Calculations on Zn5S2Te3 (Imm2) with Stillinger-Weber (force field) yield a bulk modulus of 82 GPa. With r²SCAN, we obtain for Sn2Pb3CdSe6 (Pm) (at 3 GPa) (remark: without LO-TO splitting) a highest zone-center phonon of 171 cm⁻¹. Calculations on TiPtGe (P-6m2) with r²SCAN yield a density of 11.39 g/cm³, a mean distance to the nearest neighbour of 2.613 Å, a lattice constant a of 4.306 Å, a lattice constant c of 2.867 Å and a mean distance from the Pt site to its 3 nearest neighbours of 2.486 Å. Calculations on AgBrCl (P21/m) (+1% uniaxial strain along [010]) with r2SCAN+D3(BJ) yield a lowest optical phonon at the zone centre (negative if imaginary) of 29.57 cm⁻¹. Calculations on TiBiS2 (P-6m2) with PET-OMat-S (machine-learned potential) yield a volume of 22 Å³ per atom. With r2SCAN+SOC, we obtain for Au2Pt4CdMg5 (I4/mmm) a density of states within about 0.4 eV of the Fermi level of 0.245 states/eV per atom and an energy of mixing from Mg3Pt2Au and Cd3Pt2Au in the P4/mmm structure of 5.966 meV/atom. Calculations on Zn2CdMg2Se5 (I-4m2) with GGA-PBEsol yield a bulk modulus of 55 GPa. With r2SCAN+D3(BJ), we obtain for PtNO2F6 (Cmmm) (at 1.5 GPa) a lowest optical phonon at the zone centre (negative if imaginary) of -273.6 cm⁻¹. With r2SCAN-L, we obtain for Mo2WTaN4 (P-3m1) a density of states within about 0.2 eV of the Fermi level of 0.345 states/eV per atom. Calculations on VTlK2Se4 (I-42m) with GGA-PBEsol yield a formation energy of -0.8 eV per atom. With r²SCAN, we obtain for InZnCsF6 (P312) (remark: doubtful) a hole mass (harmonic mean over directions) of 6.107 m_e. With HSE, we obtain for Ba2MgB2O6 (C2/m) a calculated smallest direct gap of 6.754 eV. Calculations on TiZrSi2 (Pmc21) with PET-OMat-S (machine-learned potential) yield a bulk modulus of 140 GPa. With Stillinger-Weber (force field), we obtain for Zn2HgCdSe4 (P-42m) a bulk modulus of 59 GPa. Calculations on Ca2SrSiCl2 (Immm) with HSE yield a calculated band gap of 0.7 eV. Calculations on LuAuO (P4/nmm) with MS0 yield a formation energy of -2.3 eV per atom. Calculations on ZnO2 (Pa-3) (-3% biaxial strain in the (001) plane) with GGA-PBEsol yield a volume of 9 Å³ per atom. With GGA-PBEsol, we obtain for Al3Co2Ag (P4/mmm) a density of states within about 0.4 eV of the Fermi level of 0.477 states/eV per atom and a highest zone-centre vibration of the computed cell of 375.4 cm⁻¹. Calculations on Y3RhZn2 (P4/mmm) with WC yield a density of states within about 0.2 eV of the Fermi level of 0.711 states/eV per atom. With LDA, we obtain for ZnAu2Ti (P4/mmm) (remark: doubtful: it includes the strain energy of another functional's geometry) a formation energy of -0.4 eV per atom. With RPA@r2SCAN, we obtain for AlSiCN (P3m1) a formation energy of -0.9 eV per atom. With MACE-MPA-0 (machine-learned potential), we obtain for ZnCa2O3 (Immm) a formation energy of -2.5 eV per atom. Calculations on rock-salt chromium monocarbide (+1.6% biaxial strain in the (110) plane) with r²SCAN yield a density of states within about 0.2 eV of the Fermi level of 0.394 states/eV per atom, a mean Fermi velocity of 3.022 10⁵ m/s, a spin polarisation near the Fermi level of 68.30 %, a largest spin moment on one atom of 2.040 μB, an energy relative to the unstrained cell of 4.768 meV/atom and a mean in-plane stress, positive in tension of 5.840 GPa. Calculations on Cd2As3P (C2) with r²SCAN yield a mean lattice thermal conductivity at 300 K of 3.688 W/(m K) and a mean lattice thermal conductivity at 300 K with a single isotope of each element of 3.719 W/(m K).